Computed values

At the DFT-PBEsol level, CaMgP (I4/mmm) (remark: without LO-TO splitting) shows a top zone-centre optical mode of 308 1/cm.
At the DFT-PBEsol level, a neutral Fe vacancy (site 3 of 6) in Fe14CoSi (No. 65) (32-atom supercell, referenced to the pure elements) shows a formation energy E_f of 2.51 eV.
At the r2SCAN+SOC level, Ta4Ir5Zn (No. 123) shows an electronic density of states near the Fermi level (within about 0.4 eV) of 0.695 states/eV per atom.
At the DFT-PBEsol level, BaAu2Sn (No. 166) shows an electronic density of states near the Fermi level (within about 0.4 eV) of 0.468 states/eV per atom.
At the MACE-MPA-0 (machine-learned potential) level, InBiO4 (No. 65) shows a polycrystalline shear modulus in the Voigt-Reuss-Hill approximation of 55.51 GPa, a VRH Young's modulus of 145.2 GPa, a ν (Hill average) of 0.308, a longitudinal acoustic velocity (polycrystalline average) of 5.117 km s⁻¹, a S-wave velocity of the polycrystalline material of 2.696 km s⁻¹ and a θD from the mean sound velocity of 371.9 K.
At the HISS level, Ca2MgS3 (Immm) (remark: doubtful) shows an electron effective mass m* of 0.41 m₀.
At the vdW-DF2 level, neutral antisite Ni on the Cu sublattice (next to 4 Ag, 4 Cu and 4 Sn) in Ag2Cu3NiSn2 (No. 25) (32 atoms per supercell) shows an electronic density of states near the Fermi level (within about 0.4 eV) of 0.371 states/eV per atom.
According to DFT (r2SCAN), SrCaCr2O8 (No. 12) has an E_f of -2.43 eV atom⁻¹.
At the r2SCAN+rVV10 level, a P-on-Zn substitution in ZnTe (No. 216) (1/16 substitution) shows an energy of substitution of 3.91 eV.
According to mBEEF, neutral antisite Sb on the In sublattice in In2Ga2Al3Sb7 (No. 44) (28-atom supercell, referenced to the pure elements) (remark: doubtful: it includes the strain energy of another functional's geometry) has a formation energy E_f of 1.66 eV.
According to rigid-ion Morse (force field), a (010) slab of MgZn2O3 (No. 31) (t_film = 9.6 Å) has a surface energy γ of 1.31 J m-2.
According to HISS, a (101) surface slab of NbIr (roughly 9 Å in thickness, outermost Nb sites occupied by V) has a net magnetic moment μ of 0.46 μB per atom.
At the DFT-PBEsol level, AuGaS2 (No. 9) shows an electron effective mass m* of 0.25 m₀.
According to r2SCAN+rVV10, a neutral O vacancy (4-fold site) in BaMnS2O8 (No. 148) (36 atoms per supercell) has a calculated largest gap near EF of 3.873 eV and a calculated gap between the highest occupied and lowest unoccupied levels of 3.873 eV.
At the r2SCAN+D3(BJ) level, As4TeS5 (No. 8) shows a reciprocal of the direction-averaged inverse hole effective mass of 0.476 m₀ and an excess enthalpy over a mechanical mixture of C2/m As2Te3 and C2/m As2S3 of 11.49 meV/atom.
According to mBEEF, the (110) surface of Hf2ZrNi (P4/mmm) (8.9 Å film) has a calculated band gap of 0.00 eV.
At the DFT-PBEsol level, a (11-20) slab of HfZrSbAs (No. 187) (t_film = 7.7 Å) shows a work function Φ of 4.11 eV.
At the DFT (r2SCAN) level, a Mg-on-In substitution (site 2 of 3) in In3PAs2 (No. 4) (1/12 substitution) shows an energy of substitution of 0.10 eV.
At the PBEsol0 level, Sr3SnTe4 (No. 25) shows a calculated band gap of 2.02 eV.
At the hybrid DFT (HSE06) level, a S-on-N substitution (next to 3 Al and 3 Y) in Y3Sc2Al2N7 (No. 12) (1/21 substitution) (remark: doubtful: it includes the strain energy of another functional's geometry) shows an energy of substitution of 0.18 eV.
According to DFT (r2SCAN), a neutral Ge vacancy (next to 1 C) in Ge3Si8C (No. 8) (36 atoms per supercell) (remark: doubtful: the result may have an error that comes from the set-up or the analysis) has an average outward relaxation of the first-neighbor shell around the defect of 0.435 Å.
At the DFT (r2SCAN) level, Ca3W2N6 (No. 139) shows an electronic density of states near the Fermi level (within about 0.4 eV) of 0.078 states/eV per atom.
At the r2SCAN+D4 level, a two-dimensional crystal of SrI2 (No. 166) (2-layer slab) shows an electron affinity χ of 2.55 eV.
At the DFT (LDA) level, a (001) surface slab of Mg2YNi (approximately 12 Å thick, indexed in the unit cell of the ordered structure) shows an electronic density of states near the Fermi level (within about 0.2 eV) of 0.578 states/eV per atom.
At the DFT (r2SCAN) level, ScInTe3 (Cmc21) shows an electron effective mass m* of 0.48 m₀.
At the hybrid DFT (HSE06) level, Sc3AsSeS (Imm2) shows an electronic density of states near the Fermi level (within about 0.4 eV) of 0.368 states/eV per atom, a polycrystalline shear modulus in the Voigt-Reuss-Hill approximation of 58.56 GPa, a VRH Young's modulus of 145.8 GPa, an excess enthalpy over a mechanical mixture of Immm Sc3AsSe2 and Immm Sc3AsS2 of 4.015 meV/atom, a ν (Hill average) of 0.245 and a longitudinal acoustic velocity (polycrystalline average) of 6.142 km s⁻¹.
According to HSE03, Hf9In2Ga25 (No. 44) (middle pair) (remark: doubtful: it includes the strain energy of another functional's geometry) has a pair association energy (negative favors association) of -0.055 eV.
At the DFT (r2SCAN) level, CaPdNi2 (No. 166) shows an electronic density of states near the Fermi level (within about 0.4 eV) of 0.705 states/eV per atom, a spin polarization near the Fermi level of -51.26 % and a largest atomic spin magnetic moment of 0.553 μ_B.
According to hybrid DFT (HSE06), neutral antisite Sc on the Pd sublattice (site 3 of 3) in Ba2ScPd4Sn3 (No. 115) (30-atom supercell, referenced to the pure elements) (remark: doubtful: it includes the strain energy of another functional's geometry) has a formation energy E_f of 2.24 eV.
According to TM, La5SiTe4 (No. 87) has an electronic density of states near the Fermi level (within about 0.2 eV) of 0.567 states/eV per atom.
At the hybrid DFT (HSE06) level, Cd substituting for Nb (8-fold site) in Nb5Si3 (P63/mcm) (1 in 20) shows an electronic density of states near the Fermi level (within about 0.4 eV) of 0.476 states/eV per atom.
At the PBEsol+D3(BJ) level, a (11-20) slab of Au2Zn3 (No. 164) (t_film = 8.6 Å) (remark: doubtful) shows an electronic density of states near the Fermi level (within about 0.2 eV) of 0.311 states/eV per atom.